First-principles data

Calculations on a top In atom (originally bonded to 3 O and 3 F) carrying 1 NH3 on fluorinated bixbyite In$_2$O$_3$(111), F areal density 3.4 × 10¹⁴ cm⁻² (simulation cell with a 1.78 nm² cross-section parallel to the surface) with r2SCAN+rVV10 (remark: a state may be metastable) yield a Bader charge of the In atom of 1.96 e, a total Bader charge of the ligands of 0.18 e, an outward displacement of the In atom of 0.20 Å, a length of the In atom's shortest bond to the surface of 2.11 Å and a number of the In atom's remaining bonds to the surface of 6.
With r2SCAN+rVV10, we obtain for a top In atom (originally bonded to 6 F) carrying 3 NMe2 (the surface has 3 F fewer) on InF$_3$ surface with (01-12) orientation (simulation cell with a 1.17 nm² cross-section parallel to the surface) (remark: a state may be metastable) a Bader charge of the In atom of 1.85 e, a total Bader charge of the ligands of -1.20 e, an outward displacement of the In atom of 1.93 Å, a length of the In atom's shortest bond to the surface of 2.22 Å and a number of the In atom's remaining bonds to the surface of 1.